Q: What does r2SCAN meta-GGA give for vanadium replacing Al in rhombohedral perovskite lanthanum aluminum oxide (net charge +2 e) (remark: such values missed their lab check, which had only other elements)?
A: The ΔE_B(La 3d) relative to the perfect crystal (initial state, mean of 8 atoms 3.4 Å from the defect centre) is 0.24 eV and the ΔE_B(Al 2p) relative to the perfect crystal (initial state, mean of 2 atoms 3.8 Å from the defect centre) is 0.30 eV.

Task: estimate the r2SCAN meta-GGA result for a H interstitial defect neighboring Y replacing La in A-type lanthanum(III) oxide (net charge -1 e) (remark: such values missed their lab check, which had only other elements).
Answer: initial-state La 3d core-level binding energy shift relative to the pristine crystal for an atom 2.2 Å from the defect center -0.01 eV, initial-state La 3d core-level binding energy shift relative to the pristine crystal for an atom 2.3 Å from the defect center 0.02 eV, initial-state La 3d core-level binding energy shift relative to the pristine crystal for an atom 2.4 Å from the defect center -0.02 eV, ΔE_B(La 3d) relative to the perfect crystal (initial state, mean of 2 atoms 4.6 Å from the defect centre) -0.20 eV, ΔE_B(La 3d) relative to the perfect crystal (initial state, mean of 2 atoms 5.4 Å from the defect centre) -0.20 eV and initial-state La 3d core-level binding energy shift relative to the pristine crystal for an atom 6.1 Å from the defect center -0.24 eV